First-principles data

1. SiF* + H* -> HF* + Si* step on the Mo(111) slab: optB88-vdW//rev-vdW-DF2 (remark: not checked against measurements) energy change of the surface reaction, each species adsorbed on its own 1.09 eV
2. bare Ru(0001), reaction Ru(dmbd)(CO)3 → Ru(dmbd)(CO)2* + CO* (Ru(dmbd)(CO)3 = tricarbonyl(2,3-dimethylbutadiene)ruthenium), 1.01 nm² cell: r²SCAN+rVV10 (remark: not checked against measurements) reaction energy from the separated reactants to the adsorbed products, with the surface annealed -4.60 eV